DFT results

## trigonal AlGaAg2O4 [P-3m1], 300 K
r2SCAN meta-GGA results
phonon thermal conductivity (κph): 28 W/(m·K)
isotopically pure lattice thermal conductivity: 28 W/(m·K)
lattice thermal conductivity of a polycrystal with 100 nm grains: 18 W/(m·K)
lattice thermal diffusivity: 10 mm²/s
isochoric heat capacity per unit volume: 2.76 MJ/(m³ K)
heat-capacity-weighted anharmonic linewidth-to-frequency ratio in percent: 1.1